Q: What does vdW-DF-C09 give for the neutral Cu vacancy ($\mathrm{V_{Cu}}$) in Cr$_{2}$CuS$_{4}$ (#141) (28-atom cell)?
A: The density of states within about 0.4 eV of the Fermi level is 0.414 states/eV per atom, the spin polarisation near the Fermi level is 76.43 %, the net spin moment of the cell is 19.12 μB and the largest spin moment on one atom is 2.511 μB.

Q: What does LDA give for a nanosheet of Ge$_{2}$Sc$_{2}$Se$_{5}$ (#164) (2 layers)?
A: The calculated band gap is 0.80 eV.